When the reaction HCHO* → CH2* + O* on Ir(111) precovered with 1.9 hfac per nm² (1.61 nm² cell, hfac: hexafluoroacetylacetonate) is calculated with RPBE//rev-vdW-DF2, the activation barrier from the adsorbed reactant is 1.42 eV and the reverse activation barrier from the separately adsorbed products is 1.47 eV.